{"compound": "monoclinic zirconia", "system": "Se substituting for O (Se_O), charge +3, spin 1/2, on the O site with 3 Zr at a mean 2.09 Å, about C1 symmetry, nucleus: Zr with 6 O at 2.03 to 2.33 Å and 1 Se at 2.98 Å, 2.98 Å from the atom with the most spin", "method": "r2SCAN on HSE06 geometries", "remark": "this charge is never the stable one; the isotropic part lacks core polarization; in a test radical the isotropic part was over 25% off the all-electron value", "axial hyperfine parameter b of ⁹¹Zr (defined by A∥ = a + 2b) [MHz]": -5.55}